Simulation summary

Compound & Symmetry & Theory & Bader volume averaged over Ti sites [Å³] & Bader volume averaged over Ir sites [Å³] & Bader volume averaged over Ga sites [Å³] \\
\hline
intermetallic TiIr5Ga4 & #123 & r2SCAN & 8.3 & 18.5 & 10.1 \\